DFT results

- BaTiOF4 [Pbcm], gap: HSE06, wavelength: 589, thickness: 500: an independent-particle absorption spectrum (r²SCAN, shifted to HSE06's gap) computed blueshift of the optical absorption onset from the electronic band gap 0.00 eV, refractive index n (λ = 589 nm) 1.74, birefringence value (Δn) at λ = 589 nm 0.124
- Ba₃SeO₆ [R3̄], gap: HSE06, wavelength: 198, thickness: 500: an independent-particle absorption spectrum (r²SCAN, shifted to HSE06's gap) computed blueshift of the optical absorption onset from the electronic band gap 0.54 eV, refractive index n (λ = 198 nm) 2.32, birefringence value (Δn) at λ = 198 nm 0.076
- K₂CuSb [Cmcm], gap: HSE06, wavelength: 589, thickness: 500: an independent-particle absorption spectrum (r²SCAN, shifted to HSE06's gap) computed blueshift of the optical absorption onset from the electronic band gap 0.46 eV, refractive index n (λ = 589 nm) 3.04, birefringence value (Δn) at λ = 589 nm 0.576
- Bi₄Ta₂O₁₁ [P1̄], gap: HSE06, wavelength: 589, thickness: 500: an independent-particle absorption spectrum (r²SCAN, shifted to HSE06's gap) computed blueshift of the optical absorption onset from the electronic band gap 0.11 eV, refractive index n (λ = 589 nm) 2.40, birefringence value (Δn) at λ = 589 nm 0.040